Simulation summary

Li3AgGe2O6 (P21) was studied in HSE06 (remark: doubtful: the cell and its end members may not have kept one structure), where its mixing energy relative to Ag$_2$GeO$_3$ and Li$_2$GeO$_3$ in the P212121 structure equals 8.943 meV/atom.